DFT results

Sr2SnAgN (P4/mmm, #123) / r²SCAN+SOC / enthalpy of formation: -0.33 eV/atom
Ta4Zr2C3 (P31m, #157) / SevenNet-l3i5 (machine-learned potential) / enthalpy of formation: -0.61 eV/atom
ordered Cs0.5Rb0.5CdSb (P4mm, #99) / PET-MAD-S 1.6 (machine-learned potential) / enthalpy of formation: -0.53 eV/atom
LaRh3Ga2 (P6/mmm, #191) / GGA-PBEsol / enthalpy of formation: -0.80 eV/atom
Ga2Sc3N5 (R3m) / r²SCAN+D3(BJ)-ATM (remark: doubtful: it includes the strain energy of another functional's geometry) / enthalpy of formation: -1.33 eV/atom
ordered Cd0.2Zn0.8Se (R3m, #160) / vdW-DF-cx / enthalpy of formation: -0.61 eV/atom
WFe3 (Pm-3m, #221) / RPA@PBEsol (remark: doubtful: it includes the strain energy of another functional's geometry) / enthalpy of formation: 0.16 eV/atom
Sn3S3Se2Te (P3m1) / PET-MAD-S 1.6 (machine-learned potential) (remark: doubtful: it includes the strain energy of another functional's geometry) / enthalpy of formation: -0.38 eV/atom
TaMoSi2P2 (P4mm, #99) / PET-OMAD-S (machine-learned potential) / enthalpy of formation: -0.61 eV/atom
ZrPd2Ga (P63/mmc, #194) / GGA-PBEsol / enthalpy of formation: -0.78 eV/atom
Cs2RbRhF6 (R-3, #148) / r²SCAN (remark: doubtful) / enthalpy of formation: -2.64 eV/atom
MnRuP4 (P2/m, #10) / HSE / enthalpy of formation: -0.43 eV/atom
LiTl4F5 (I4/m, #87) / GGA-PBEsol / enthalpy of formation: -1.91 eV/atom
TiPtAu (P4/nmm, #129) / GGA-PBEsol / enthalpy of formation: -0.75 eV/atom
NaCaScF6 (P3, #143) / RPA@r²SCAN (remark: doubtful: it includes the strain energy of another functional's geometry) / enthalpy of formation: -3.89 eV/atom
PbAg2Se2 (I4/mmm) / HSE / enthalpy of formation: -0.25 eV/atom